First-principles data

half-Heusler TiNiSb; r2SCAN+rVV10; calculated band gap: 0.00 eV
marcasite iron ditelluride (Pnnm, No. 58); r2SCAN+D4; magnetic moment: 0.00 μB per atom